| Compound | Symmetry | System | observed | Theory | Bulk elastic modulus [GPa] |
|---|---|---|---|---|---|
| NaMgBi | P4/nmm | - | - | PET-MAD-S 1.6 (machine-learned potential) | 27 |
| cubic CsCdCl₃ | - | - | - | PET-OMAD-S (machine-learned potential) | 33 |
| hexagonal Zr₂TaC | P6₃/mmc, hexagonal | - | - | PET-OMat-S (machine-learned potential) | 148 |
| In4NP3 | R3m | - | - | DFT (PBE) | 66 |
| tetragonal Zn₄SSeTe₂ | P4/mmm, tetragonal | - | - | SevenNet-l3i5 (machine-learned potential) | 57 |
| PbS | Fm-3m | on the lattice of PbSe | unstrained PbS (galena, Fm-3m): bulk modulus 52.88 GPa (298 K) | PET-OMAD-S (machine-learned potential) | 37 |
| hexagonal ordered Sc₀.₇₅Al₀.₂₅N | P-6m2, hexagonal | - | - | PET-OMAD-S (machine-learned potential) | 171 |
| rhombohedral CaZrNP | R3m, rhombohedral | - | - | PET-OMAD-S (machine-learned potential) | 117 |